First-principles data

Q: What does vdW-DF2 give for Hf2TiCN2 (space group P3m1)?
A: The electronic density of states near the Fermi level (within about 0.4 eV) is 0.299 states/eV per atom.

Task: estimate the vdW-DF2 result for Mn incorporated on the Hf sublattice (site 2 of 2) in Hf₄TiC₅ (space group C2/m) (1 in 12).
Answer: electronic density of states near the Fermi level (within about 0.4 eV) 0.172 states/eV per atom, DOS spin polarization near EF 4.19 %, total spin moment per cell 2.599 Bohr magnetons and highest spin moment of any atom 2.631 Bohr magnetons

Q: What does DFT-PBEsol give for TiTa2Co9 (space group Cmmm)?
A: The electronic density of states near the Fermi level (within about 0.4 eV) is 1.206 states/eV per atom.

Q: What does DFT-r2SCAN give for B incorporated on the C sublattice (next to 3 Nb and 3 Ta) in Ti₂NbTa₂C₅ (space group R3m) (20% B)?
A: The electronic density of states near the Fermi level (within about 0.4 eV) is 0.281 states/eV per atom.

Task: estimate the DFT-PBEsol result for a neutral vacancy on the Zn sublattice in B2 AuZn (space group Pm3̄m) (32-atom cell).
Answer: electronic density of states near the Fermi level (within about 0.4 eV) 0.247 states/eV per atom

Task: estimate the DFT-PBEsol result for C incorporated on the Se sublattice in PdTeSe (space group P3m1) (1 in 9).
Answer: electronic density of states near the Fermi level (within about 0.4 eV) 0.442 states/eV per atom

Task: estimate the DFT-PBE result for the PdNiGe₂ (100) surface (space group Pmn2₁) (3.6 Å film).
Answer: electronic density of states near the Fermi level (within about 0.4 eV) 0.635 states/eV per atom

Task: estimate the DFT (LDA) result for Au3Cu3In2Sn (space group P3m1) (remark: doubtful: it relaxed to a cell whose proportions differ from the given one's by over 8%).
Answer: electronic density of states near the Fermi level (within about 0.4 eV) 0.311 states/eV per atom